Al vacancy near the interface of Si₃N₄ on the polar faces of Al₀.₂₅Ga₀.₇₅N, interface 2: N-polar Al₀.₂₅Ga₀.₇₅N(000-1) against Si₃N₄, site 3.9 Å into Al₀.₂₅Ga₀.₇₅N with 4 N neighbours by HSE06 (remark: one site in one model; this method missed its lab check) -> Fermi-contact term A_iso for N-14, atom of highest spin density, q = +1 8.0 MHz